First-principles data

Calculations on a sheet of PH4I (P4/nmm) (3 layers) with rVV10 yield an E$_{vac}$ − E$_{VBM}$ of 6.71 eV.
Calculations on Sr$_4$RbCs$_3$Sb$_4$ (I4mm) with hybrid DFT (HSE06) yield an atomic volume of 47.9 Å^3/atom.
With DFT (LDA), we obtain for $\mathrm{Sb_{Ge}}$ in A15 Cr$_3$Ge (1/8 substitution) a density of states within about 0.4 eV of the Fermi energy of 0.767 states/eV per atom.
With DFT (r2SCAN), we obtain for $\mathrm{Ru_{Co}}$ in a sheet of CoO$_2$ (1/12 substitution) an E$_{vac}$ − E$_F$ of 7.89 eV.
Calculations on the Gd$_2$Ge$_2$O$_7$ (110) surface (C2/m) (thickness t = 5.5 Å) with hybrid DFT (HSE06) yield a calculated bandgap of 4.96 eV.
With vdW-DF3-opt2, we obtain for neutral $\mathrm{H_{i}}$ in Ge$_7$SSe$_5$Te (Cm) (42-site supercell) a calculated largest E$_g$ near the Fermi energy of 0.242 eV and a calculated HOMO-LUMO gap of 0.000 eV.
Calculations on the PtIrZr$_2$Si$_2$ (100) surface (Pmn2$_1$) (thickness t = 7.8 Å) with MS0 yield a density of states within about 0.2 eV of the Fermi energy of 0.674 states/eV per atom.
Calculations on the CdNaAs (110) surface (F$\bar{4}$3m) (thickness t = 18.4 Å) with SCAN+rVV10 yield a calculated bandgap of 0.21 eV.
Calculations on In$_2$IrLa (Cmcm) with DFT (PBEsol) yield an atomic volume of 22.7 Å^3/atom.
Calculations on neutral $\mathrm{V_{Ti}}$ in TiYMg$_6$ (P4/mmm) (relative to the pure elements, supercell of 32 atoms) with DFT (r2SCAN) yield an energy of formation of 0.63 eV.
Calculations on a neutral P-on-Ga antisite (site 2 of 2) in In2GaP3 (R3) (24-atom cell, from the pure elements) with SevenNet-0 (machine-learned potential) yield an energy of formation of 1.33 eV.
With optB88-vdW, we obtain for $\mathrm{I_{Te}}$ in GaSiTe$_4$ (I$\bar{4}$) (1/20 substitution) (remark: doubtful: it includes the strain energy of another functional's geometry) a substitution energy of -0.77 eV.